Calculated properties

HISS run on HfSiO4 in I41/amd, Ge on Hf's site, net spin 1 μB at charge +1 and 0 μB at charge 0 (remark: such values missed their lab check) finished: E_rel (q = +1, from the q = 0 geometry) = 1.21 eV, dimensionless Huang–Rhys coupling constant S for the defect relaxing in charge state +1 from its charge 0 geometry = 30, effective vibrational quantum ħΩ at charge +1 along the generalized coordinate Q between charge states +1 and 0 = 33 meV, E_rel (q = 0, from the q = +1 geometry) = 1.54 eV, dimensionless Huang–Rhys coupling constant S for the defect relaxing in charge state 0 from its charge +1 geometry = 36, effective vibrational quantum ħΩ at charge 0 along the generalized coordinate Q between charge states +1 and 0 = 38 meV
rev-vdW-DF2 run on elementary step MoBr4* → MoBr3* + Br* on Al-covered Mo(110) with 14.3 preadsorbed Al atoms per nm², periodic surface cell of 1.12 square nanometres (remark: this method missed its lab check on clean surfaces' barriers; the clean surface's value is doubtful) finished: transition-state destabilisation relative to the clean surface, both energies referenced to the gas (positive = less stable) = 2.79 eV
HSE06 run on rutile GeO2 in P42/mnm, Hg on Ge's site, charge -1, spin 1/2, about D2h symmetry, nucleus: O with 2 Ge at 1.78 Å and 1 Hg at 2.15 Å, 2.15 Å from the atom with the most spin, mean of 2 alike finished: ¹⁷O HFC principal value Aii (lowest in magnitude) = 13.9 MHz, ¹⁷O A-tensor eigenvalue of intermediate magnitude = 14.1 MHz, principal component of A(¹⁷O) with the largest absolute value = 15.4 MHz, core-polarization contribution to the ¹⁷O isotropic hyperfine coupling constant = -0.64 MHz
rev-vdW-DF2 run on Co(acac)3 adsorbed on Si-terminated CoSi2(111) precovered with 4.0 Si per nm², 1.49 nm² cell, acac: acetylacetonate finished: net charge of the adsorbed species by Bader analysis = -0.84 e, change in work function due to adsorption = -1.14 eV, highest harmonic vibrational frequency of the adsorbate = 3110 cm-1
r2SCAN run on In-Ga-Zn oxide (amorphous, 1:4:1 metal atomic ratio), O atom (neighbours Ga at 1.90 Å (which has 4 O), Ga at 1.93 Å (5 O), Ga at 2.01 Å (5 O), Zn at 2.05 Å (4 O); 2.34 Å from the defect) at an O vacancy (charge 0; the missing O was bonded to 1 In, 1 Ga and 2 Zn; nearest metals Zn at 1.7 Å, In at 1.7 Å, Zn at 1.8 Å, Ga at 2.4 Å and Ga at 3.6 Å) (remark: such values missed their lab check; a learned potential made the glass) finished: oxygen-17 quadrupolar coupling C_Q = 0.92 MHz, EFG asymmetry parameter η = 0.59
rev-vdW-DF2 run on reaction MoI4(g) + N2H4(g) → MoN(s) + 1/2 H2(g) + 2 I2(g) + NH3(g) (remark: this method missed its lab check, putting depositions too far uphill) finished: reaction energy without zero-point or thermal corrections = -1.22 eV, reaction Gibbs energy at 200 °C with all gaseous species at partial pressures of 1 bar = -2.10 eV, reaction Gibbs energy at 300 °C with all gaseous species at partial pressures of 1 bar = -2.24 eV, reaction Gibbs energy at 400 °C with all gaseous species at partial pressures of 1 bar = -2.38 eV
r2SCAN run on Al3 Ru2 in I4/mmm, S bound to the Ru vacancy, S coordinated by 4 Ru and 5 Al, one Al displaced from its site onto the Ru sublattice, vacancy formation energy included, S from H2S with H2 as by-product, removed Ru referenced to elemental Ru (remark: not checked against measurements) finished: solution energy without ZPE correction = 1.86 eV, ZPE-corrected solution energy = 1.79 eV
r2SCAN ΔSCF run on Ga2O3 (amorphous), Ga atom (neighbours O at 1.83, 1.83 and 1.94 Å; H at 1.58 Å; nearest metal Ga at 3.05 Å; 1.58 Å from the defect) at an O vacancy holding one H (charge +1; as H on metal; the missing O was bonded to 3 Ga; nearest metals Ga at 1.9 Å, Ga at 2.2 Å, Ga at 2.6 Å, Ga at 2.7 Å and Ga at 2.9 Å) (remark: not checked against measurements; a learned potential made the glass; without the cell's charged background, about 0.2 eV higher per unit of positive charge) finished: ΔEB(Ga 2p) with respect to the pristine-film Ga average = -0.22 eV
LAK on r2SCAN geometries run on amorphous Ga-Zn mixed oxide with a molar Ga-to-Zn ratio of 2:1, O atom (bonded to 2 Ga and 1 Zn at 1.82 to 2.05 Å), quenched, defect-free, sample ID 6 (remark: such values missed their lab check; a learned potential made the glass) finished: oxygen-17 quadrupolar coupling C_Q = -4.58 MHz
LAK on r2SCAN geometries run on amorphous Ga-Zn mixed oxide with a molar Ga-to-Zn ratio of 5:1, Zn atom (bonded to 4 O at 1.94 to 2.02 Å), quenched, defect-free, sample ID 3 (remark: such values missed their lab check; a learned potential made the glass) finished: ⁶⁷Zn quadrupolar coupling constant C_Q = 32.4 MHz
HSE06 run on ordered Mg0.5Zn0.5O in Pmc2_1, nickel substituting for zinc, ordered alloy, chemical potentials referenced to the elemental phases (remark: a hybrid suits this metal reservoir poorly; not checked against measurements) finished: formation energy (EF = Eg/2) = 0.83 eV, most stable charge state with the Fermi level at midgap = 0.00 e, formation energy E_f of the defect with charge +1 for a Fermi level at the top of the valence band = -0.65 eV, formation energy E_f of the defect with charge 0 for a Fermi level at the top of the valence band = 0.83 eV
optB88-vdW//rev-vdW-DF2 run on adsorbed H atom on the Si-terminated NbSi2(10-12) surface precovered with 3.9 Cl atoms/nm², periodic surface cell of 1.53 square nanometres (remark: the same calculation in rev-vdW-DF2 missed its lab check on clean surfaces) finished: ΔE_form, H2(g) reference = -0.24 eV, change in E_ads with respect to the pristine surface (positive = less strongly bound) = 0.19 eV
HSE06 run on MgO in Fm-3m, Ti on Mg's site, net spin 1 μB at charge +1 and 2 μB at charge 0 (remark: such values missed their lab check) finished: E_rel (q = +1, from the q = 0 geometry) = 1.30 eV, dimensionless Huang–Rhys coupling constant S for the defect relaxing in charge state +1 from its charge 0 geometry = 16, effective vibrational quantum ħΩ at charge +1 along the generalized coordinate Q between charge states +1 and 0 = 77 meV, E_rel (q = 0, from the q = +1 geometry) = 1.31 eV, dimensionless Huang–Rhys coupling constant S for the defect relaxing in charge state 0 from its charge +1 geometry = 17, effective vibrational quantum ħΩ at charge 0 along the generalized coordinate Q between charge states +1 and 0 = 76 meV
r2SCAN+rVV10 run on amorphous GeSe, one H2O molecule, at one cell's lowest site, centred 2.92 Å from the nearest atom of the undisturbed glass, closest contact H to Se 2.56 Å, at rest (remark: a learned potential made the glass) finished: harmonic wavenumber ν̃ of the 7th highest guest mode in a rigid glass matrix = 180 cm-1, harmonic wavenumber ν̃ of the 8th highest guest mode in a rigid glass matrix = 150 cm-1, harmonic wavenumber ν̃ of the 9th highest guest mode in a rigid glass matrix = 110 cm-1
harmonic transition-state theory on optB88-vdW//rev-vdW-DF2 run on reaction Al(CH3CH(CH2)CH3)(acac)* → Al(acac)* + CH3CH(CH2)CH3* on Al-terminated NiAl(100), acac: acetylacetonate (remark: the same calculation in rev-vdW-DF2 missed its lab check on barriers) finished: log10 k_fwd (s⁻¹) at 200 °C = -3.2, log10 k_fwd (s⁻¹) at 300 °C = -0.4, log10 k_fwd (s⁻¹) at 400 °C = 1.6, lg(k_rev/s⁻¹) at 300 °C, site-normalised, unit coverages = 3.3
r2SCAN run on C_i near the Al2O3/4H-SiC(0001) interface, 0.7 Å into the amorphous Al2O3 from interface 1, the Si face, (0001), of 4H-SiC against Al2O3, bonded to 1 C + 3 Si at charge +2, bonded to 4 Si at charge -2, Fermi level at the VBM of 4H-SiC, against graphite (remark: one site in one model; the defect moves or rebonds away from this site; not checked against measurements) finished: formation energy (q = 0) = 4.87 eV
r2SCAN run on P substituting for Ni at the coincidence interface of Pnma NiSi(010) with Ta-terminated WC-type TaN(0001), most stable site, solute coverage 1 atom per 1.42 nm², 5:19 coincidence cell, 7.4° rotation, TaN strained 3.5% and -3% (remark: an idealized interface, with no sites tried inside the TaN) finished: minimum P-Ni distance from the solute = 2.28 Å, minimum P-Si distance from the solute = 2.39 Å, minimum P-Ta distance from the solute = 2.53 Å, Bader charge of solute P = -1.10 e, V_Voronoi of the P solute = 13.2 Å^3
r2SCAN run on Al1 N1 Ti2 in P6_3/mmc, rhodium at an interstitial site (remark: not checked against measurements) finished: Rh defect formation energy (reference: elemental bulk Rh) = 0.70 eV
PBEsol run on Mg-Sn co-doped wurtzite GaN with 8.33% Mg and 8.33% Sn on the cation sites, fully relaxed, single Ga40Mg4Sn4N48 SQS (remark: the same calculation in HSE06 missed its lab check) finished: calculated VBM–CBM gap (counting any defect levels) = 1.2 eV
r2SCAN+rVV10 run on Pbcn HfO2 with 3.12% of the O sites vacant (uncompensated), clamping: polar-phase (111) plane at +2% biaxial strain, orientation: lowest in energy for this phase, cell: Hf32O62 (remark: not checked against measurements) finished: relative energy (polar Pca2_1 film = 0) = 71.9 meV per formula unit
harmonic transition-state theory on r2SCAN+rVV10//rev-vdW-DF2 run on elementary step RhCl(CO)2* → Rh(CO)2* + Cl* on Zn-covered Rh(111) with 15.9 preadsorbed Zn atoms per nm², periodic surface cell of 1.01 square nanometres (remark: the same calculation in rev-vdW-DF2 missed its lab check on clean surfaces' barriers; it may split as it lands; the slab's lower magnetic state isn't used; may be too fast, as any rise to the separated fragments isn't counted) finished: log10 k_fwd (s⁻¹) at 200 °C = 12.4, log10 k_fwd (s⁻¹) at 300 °C = 12.4, log10 k_fwd (s⁻¹) at 400 °C = 12.4
PBEsol + Kubo-Greenwood run on NiSi2 in Fm-3m, randomly placed Cu atoms on Si sites, 2.9 per 100 lattice sites, or 4% of the Si sites, atoms at rest, averaged over directions (remark: the extrapolation to zero broadening is over 20% unsure) finished: electrical resistivity in the T → 0 limit = 14.9 μΩ·cm, concentration-normalised residual resistivity of the defects = 5.1 μΩ cm per % of sites
PBEsol on HSE06 geometries run on hexagonal La2O3 in P-3m1, vanadium (V, which isn't a vacancy) on La's site, charge +1, spin 1/2, about Cs symmetry, nucleus: O with 1 V at 1.86 Å and 3 La at 2.56 to 2.62 Å, 1.86 Å from the atom with the most spin finished: Fermi contact hyperfine coupling a_iso of ¹⁷O = 2.29 MHz, anisotropic ¹⁷O hyperfine coupling constant b (A∥ = a + 2b) = -8.63 MHz, CQ(¹⁷O) = -1.52 MHz, N↑ − N↓ in the atom's Voronoi cell = 0.048 electrons
HISS run on Si0.5Ge0.5(001)/SiO2 interface with Si0.5Ge0.5 pseudomorphically strained to Si, Si dangling bond (backed by two Si and one Ge, a centre of the Pb family) near the interface, 0.9 Å into the Si0.5Ge0.5 from interface 1, total charge 0, reaction: Si-H → bare Si + H in a nearby bond (remark: one path at one site in one model; the products have a lower arrangement; the same calculation in HSE06 missed its lab check) finished: energy change of the reaction (products minus reactants) = 2.14 eV